When the etch step (*Ge)(*Si)GeCl2 + Cl(g) → (*Ge)GeCl3 + *Si• (Cl• breaking the Ge-Si back bond, from the Ge side; once the site has reacted with 1 Cl2) on Si0.5Ge0.5(100)-(2×1) surface, each dimer atom capped by one Cl (at a site where one Ge atom starts bonded to Cl at 2.18, Cl at 2.27, Si at 2.44, Ge at 2.53 Å, 1.22 nm² cell) is calculated with r2SCAN+rVV10 (remark: includes the strain of a crowded layer; one random arrangement of the alloy; the saddle may be that of another motion; without the halogen atom's spin-orbit coupling), the zero-point energy correction to the transition-state energy, relative to the separated reactants is 0.01 eV. When the reaction Si-O + HCl → Si-Cl + H-O of one molecule with one Si-O bond in non-crystalline SiOCN with 11 atom % H (represented by Si40O40N18C10H14) (attack on Si bonded to 3 O and 1 N, cleaving one typical 1.62 Å bond to O that bridges 2 Si at 120°) is calculated with r2SCAN+rVV10 (remark: the glass is a bond-switching model; rough, as the saddle's unstable mode wasn't resolved; the attacked bond doesn't fully break; a higher saddle may lie on the way), the ZPE of the transition state minus that of the free gas and the empty glass is 0.11 eV. We ran r2SCAN+rVV10 on the reaction Si-O + HCl → Si-Cl + H-O of one molecule with one Si-O bond in Si4O5N2 (amorphous) (attack on Si bonded to 2 O and 2 N, cleaving one typical 1.61 Å bond to O that bridges 2 Si at 167°) (remark: a learned potential made the glass; the highest of 2 saddles; a higher saddle may lie on the way) and found that its ZPE of the transition state minus that of the free gas and the empty glass is 0.04 eV. We ran r2SCAN+rVV10 on the reaction Si-N + HCl → Si-Cl + H-N of one molecule with one Si-N bond in silicon-rich hydrogenated amorphous silicon nitride (SiN:H) with 13% H (modelled as Si52N56H16) (at one 1.71 Å bond picked as typical, with the attacked Si bonded to 4 N, and the leaving N to 3 Si at angles of 105° and 117° to the bond) (remark: the glass is a bond-switching model; the attacked bond doesn't fully break) and found that its ZPE of the transition state minus that of the free gas and the empty glass is 0.00 eV and its zero-point energy correction to the reaction energy (relative to the free gas and the empty glass) is 0.17 eV. We ran r2SCAN+rVV10 on the reaction CCTBA → CO* + C11H10Co2O5* (dissociative adsorption) on bare HfO2(-111) slab of the monoclinic polymorph (periodic surface cell, 1.31 nm²) and found that its zero-point energy correction to the transition-state energy relative to the separated reactants is -0.09 eV and its ZPE contribution to the overall reaction energy, from the separated reactants to the product is -0.03 eV. When the reaction La-O + H2 → La-H + H-O of one molecule with one La-O bond in amorphous LaAlO3 (at one 2.4 Å bond picked for a low transition state, with the attacked La bonded to 7 O, and the leaving O to 1 Al and 2 La at angles of 102° and 125° to the bond) is calculated with r2SCAN+rVV10 (remark: a learned potential made the glass; rough, as the saddle's unstable mode wasn't resolved), the ZPE of the transition state minus that of the free gas and the empty glass is 0.14 eV. We ran r2SCAN+rVV10 on the reaction Mg-O + NH3 → Mg-NH2 + H-O of one molecule with one Mg-O bond in CaMgSi2O6 (amorphous) (one 1.99 Å bond taken as typical, Mg (attacked, 5 O neighbours) and O (leaving, 1 Si, 1 Mg and 1 Ca neighbours at 101° and 114° to the bond)) (remark: a learned potential made the glass; other bonds change too; the product is barely a minimum) and found that its ZPE of the transition state minus that of the free gas and the empty glass is 0.03 eV and its zero-point energy correction to the reaction energy (relative to the free gas and the empty glass) is 0.08 eV. When the reaction Si-O + HBr → Si-Br + H-O of one molecule with one Si-O bond in a-SiO2 (normal density, bond-switching model) (one scissile bond of 1.64 Å selected for a low-lying transition state, with 4 O around the target Si and 2 Si around the leaving O, whose other bond is at 113° to it) is calculated with r2SCAN+rVV10 (remark: the glass is a bond-switching model; the highest of 2 saddles; rough, as the saddle's unstable mode wasn't resolved), the ZPE of the transition state minus that of the free gas and the empty glass is 0.12 eV. When the reaction Nb-O + H2 → Nb-H + H-O of one molecule with one Nb-O bond in amorphous Nb2O5 (at one 1.88 Å bond picked for a low transition state and for a low product, with the attacked Nb bonded to 5 O, and the leaving O to 2 Nb at an angle of 99° to the bond) is calculated with r2SCAN+rVV10 (remark: a learned potential made the glass; reducing the cations instead may be far more favourable; the attacked bond doesn't fully break), the ZPE of the transition state minus that of the free gas and the empty glass is 0.12 eV. We ran r2SCAN+rVV10 on the reaction Si-O + HBr → Si-Br + H-O of one molecule with one Si-O bond in amorphous SiOₓ with x = 1.75 (modelled as Si40O70) (at one 1.64 Å bond picked for a low product, with the attacked Si bonded to 4 O, and the leaving O to 2 Si at an angle of 128° to the bond) (remark: the glass is a bond-switching model; other bonds change too; a higher saddle may lie on the way) and found that its ZPE of the transition state minus that of the free gas and the empty glass is 0.06 eV. We ran r2SCAN+rVV10 on the reaction Ge-Se + NH3 → Ge-NH2 + H-Se of one molecule with one Ge-Se bond in amorphous GeSe2 (at one 2.37 Å bond picked for a low transition state, with the attacked Ge bonded to 4 Se, and the leaving Se to 2 Ge at an angle of 101° to the bond) (remark: a learned potential made the glass; a higher saddle may lie on the way) and found that its ZPE of the transition state minus that of the free gas and the empty glass is -0.05 eV. We ran r2SCAN+rVV10 on the reaction Si-O + HBr → Si-Br + H-O of one molecule with one Si-O bond in Hf2Si2O5N2 (amorphous) (at one 1.6 Å bond picked for a low transition state and for a low product, with the attacked Si bonded to 3 O and 1 N, and the leaving O to 1 Si and 1 Hf at an angle of 137° to the bond) (remark: a learned potential made the glass; the highest of 2 saddles; rough, as the saddle's unstable mode wasn't resolved; the attacked bond doesn't fully break) and found that its ZPE of the transition state minus that of the free gas and the empty glass is 0.11 eV. When the reaction Si-O + H2O → Si-OH + H-O of one molecule with one Si-O bond in amorphous TiSi2O6 (at one 1.61 Å bond picked as typical, with the attacked Si bonded to 4 O, and the leaving O to 1 Si and 1 Ti at an angle of 139° to the bond) is calculated with r2SCAN+rVV10 (remark: a learned potential made the glass; other bonds change too; the attacked bond doesn't fully break; a higher saddle may lie on the way; counted from a lower form of the glass), the ZPE of the transition state minus that of the free gas and the empty glass is 0.10 eV. We ran r2SCAN+rVV10 on the ligand transfer F* + Ga(NMe2)3 → NMe2* + GaF(NMe2)2, which hands NMe2 to a top In atom (originally bonded to 3 O and 3 F) on F-terminated bixbyite In2O3(111) (3.4 F nm⁻²) (1.78 nm^2 surface supercell) and found that its zero-point energy correction to the transition-state energy, relative to the separated reactants is -0.02 eV. We ran r2SCAN+rVV10 on the reaction Ti-O + NH3 → Ti-NH2 + H-O of one molecule with one Ti-O bond in SrTiO3 (amorphous) (at one 1.98 Å bond picked for a low transition state and for a low product, with the attacked Ti bonded to 5 O, and the leaving O to 3 Ti and 1 Sr at angles of 96°, 107° and 156° to the bond) (remark: a learned potential made the glass; other bonds change too; the attacked bond doesn't fully break) and found that its ZPE of the transition state minus that of the free gas and the empty glass is 0.00 eV and its zero-point energy correction to the reaction energy (relative to the free gas and the empty glass) is 0.11 eV.